Computed values

Calculations on Al5P4Sb in R3m (-0.75% uniaxial strain along [0001]) with PBEsol yield a volume per atom of 21.9 Å^3/atom.
With PET-OMat-S (machine-learned potential), we obtain for CrPb2 in P6_222 a volume per atom of 26.3 Å^3/atom.
Calculations on Fe7Pd2 in P-3m1 with PBEsol yield a volume per atom of 12.2 Å^3/atom.
Calculations on Au2In5 in C2/m with SevenNet-0 (machine-learned potential) yield a volume per atom of 24.7 Å^3/atom.